Computed values

With DFT-PBE, we obtain for CuHg3S4 (No. 25) a density of states N(E) averaged over approximately E_F ± 0.4 eV of 0.376 states/eV per atom.